## aminated monoclinic HfO2(001), with 3.8 bridging NH2 and 3.8 bridging OH per nm², reaction O-H* + HfCl4 → O-HfCl3* + HCl at a full inhibitor layer of aniline (bound by aniline + NH2* → C6H6N* + NH3; 3.8 per nm²), 1.06 nm² cell
rev-vdW-DF2//r2SCAN+rVV10 results
remark: not checked against measurements; the slab has a lower form
ΔE, separated reactants → separated products: 0.15 eV

## clean TiN(100) surface, reaction C5H9O2* → C4H9* + CO2 at a full inhibitor layer of pivalic acid (bound by tBuCOOH → C5H9O2* + ½ H2; 3.9 per nm²), 1.78 nm² supercell
r2SCAN+rVV10 results
remark: this method missed its lab check on layers' densities and losses; the path was followed in a higher electronic state
energy change of reaction, with the products still adsorbed: 2.62 eV
energy required to desorb the gaseous product: 0.22 eV